{"compound": "an isolated pair of neutral Rh and In atoms", "system": "lowest electronic state found, relative to the separate atoms", "method": "scalar-relativistic r2SCAN", "remark": "not checked against measurements", "interaction energy at a separation of 0.35 Å [eV]": 8588.3, "interaction energy at a separation of 0.4 Å [eV]": 5901.5, "interaction energy at a separation of 0.45 Å [eV]": 4241.1, "interaction energy at a separation of 0.5 Å [eV]": 3147.2, "interaction energy at a separation of 0.6 Å [eV]": 1798.3, "interaction energy at a separation of 0.7 Å [eV]": 1026.4}
{"compound": "neutral Ne atom interacting with a neutral Sn atom in vacuum", "system": "most stable electronic state found, E = 0 for the dissociated atoms", "method": "scalar-relativistic ωB97M-V", "remark": "not checked against measurements", "interaction energy at a separation of 0.2 Å [eV]": 9127.0, "interaction energy at a separation of 0.25 Å [eV]": 5614.7, "interaction energy at a separation of 0.3 Å [eV]": 3697.9, "interaction energy at a separation of 0.35 Å [eV]": 2579.2, "interaction energy at a separation of 0.4 Å [eV]": 1855.6, "interaction energy at a separation of 0.45 Å [eV]": 1346.3}